Simulation summary

| Compound | Space group | Case | Method | Remark | Result |
|---|---|---|---|---|---|
| MgAg₄Al₂ | R3̄m | - | r2SCAN meta-GGA | - | density of states within about 0.2 eV of the Fermi level 0.262 states/eV per atom |
| Mg₄La₂PtCu | Amm2 | - | HSE06 hybrid DFT | - | density of states within about 0.2 eV of the Fermi level 0.429 states/eV per atom |
| NiTi(010) surface | Pnma | 6.1 Å thick film | mBEEF | - | density of states within about 0.2 eV of the Fermi level 1.251 states/eV per atom |
| FeCoZn | I4mm | - | HISS | - | density of states within about 0.2 eV of the Fermi level 0.205 states/eV per atom; spin polarisation near the Fermi level -1.32 % |
| IrRhGe4 | I41/amd | (110) surface, 4.2 Å film | DFT (PBEsol) | - | density of states within about 0.2 eV of the Fermi level 0.483 states/eV per atom |
| Cu2STe | P4mm | sheet, 3 layers | r2SCAN+D3(BJ) | - | density of states within about 0.2 eV of the Fermi level 0.652 states/eV per atom |
| Mg₄Ag₃Ge(112̄0) surface | R3̄m | 9.3 Å thick film | HSE06 hybrid DFT | - | density of states within about 0.2 eV of the Fermi level 0.279 states/eV per atom |
| IrNiSn₄(101) surface | P4/mmm | 7.2 Å thick film | HSE06 hybrid DFT | doubtful | density of states within about 0.2 eV of the Fermi level 0.307 states/eV per atom |
| ScZr₅Zn₄ | P4/mmm | - | HISS | - | density of states within about 0.2 eV of the Fermi level 0.443 states/eV per atom |
| SrCuGaSi₂(100) surface | I4̄m2 | 8.5 Å thick film | DFT (PBEsol) | - | density of states within about 0.2 eV of the Fermi level 0.467 states/eV per atom |
| ScZrP₂(110) surface | P4/mmm | 5.2 Å thick film | HSE06 hybrid DFT | - | density of states within about 0.2 eV of the Fermi level 0.275 states/eV per atom |
| Ni₂SnSb | - | (010) slab, approximately 10 Å thick, indexed in the ordered unit cell, with Au on the outermost Sn sites | r2SCAN meta-GGA | - | density of states within about 0.2 eV of the Fermi level 0.587 states/eV per atom |
| Mg₂RuSn | P6₃/mmc | - | r2SCAN+SOC | - | density of states within about 0.2 eV of the Fermi level 0.564 states/eV per atom |
| VIr₃(0001) surface | P6₃/mmc | 6.5 Å thick film | DFT (PBEsol) | - | density of states within about 0.2 eV of the Fermi level 1.081 states/eV per atom |
| Sc₃PdGa₂ | - | (101) slab, t_film ≈ 9 Å, surface ∥ parent {310}_cubic, outermost Ga → Al | HSE06 hybrid DFT | - | density of states within about 0.2 eV of the Fermi level 0.558 states/eV per atom |
| SrLaCoH₆(110) surface | F4̄3m | 10.3 Å thick film | DFT (PBEsol) | - | density of states within about 0.2 eV of the Fermi level 0.350 states/eV per atom; spin polarisation near the Fermi level 24.72 %; largest spin moment on one atom 0.579 μB |
| Sc₆PdSi₂(101̄0) surface | P6̄2m | 6.3 Å thick film | r2SCAN meta-GGA | - | density of states within about 0.2 eV of the Fermi level 1.002 states/eV per atom |
| Hf₂PtGa₂(001) surface | C2/m | 8.6 Å thick film | r2SCAN+SOC | - | density of states within about 0.2 eV of the Fermi level 0.524 states/eV per atom |
| TaTe2 | P-6m2 | sheet, 4 layers | rVV10 | - | density of states within about 0.2 eV of the Fermi level 0.941 states/eV per atom |
| NiSiP₂(112̄0) surface | P3m1 | 3.4 Å thick film | TASK | - | density of states within about 0.2 eV of the Fermi level 0.575 states/eV per atom |
| VMo₆(101̄1) surface | R3̄m | 11.2 Å thick film | HSE06 hybrid DFT | - | density of states within about 0.2 eV of the Fermi level 0.472 states/eV per atom |
| Zr₂Ni₂Sb(101) surface | P4/mbm | 9.6 Å thick film | HSE06 hybrid DFT | - | density of states within about 0.2 eV of the Fermi level 0.435 states/eV per atom |
| NiAs-type NbS | P63/mmc | (10-10) surface, 8.5 Å film | DFT-LDA | - | density of states within about 0.2 eV of the Fermi level 0.625 states/eV per atom |
| LaCoAl | Pbcm | (100) surface, 16.7 Å film | r2SCAN meta-GGA | - | density of states within about 0.2 eV of the Fermi level 0.714 states/eV per atom |